Calculated properties

free pair of neutral chlorine and cobalt atoms, lowest electronic state found, relative to the separate atoms by scalar-relativistic CCSD(T) (remark: not checked against measurements) -> energy relative to the separated atoms at R = 0.5 Å 881.3 eV, energy relative to the separated atoms at R = 0.6 Å 504.9 eV, energy relative to the separated atoms at R = 0.7 Å 278.2 eV, energy relative to the separated atoms at R = 0.8 Å 156.2 eV, energy relative to the separated atoms at R = 0.9 Å 92.56 eV, energy relative to the separated atoms at R = 1 Å 58.10 eV
free pair of neutral argon and rubidium atoms, lowest electronic state found, relative to the separate atoms by scalar-relativistic LDA (remark: not checked against measurements) -> energy relative to the separated atoms at R = 1.8 Å 9.594 eV, energy relative to the separated atoms at R = 2 Å 4.811 eV, energy relative to the separated atoms at R = 2.2 Å 2.319 eV, energy relative to the separated atoms at R = 2.4 Å 1.069 eV, energy relative to the separated atoms at R = 2.6 Å 0.464 eV, energy relative to the separated atoms at R = 2.8 Å 0.184 eV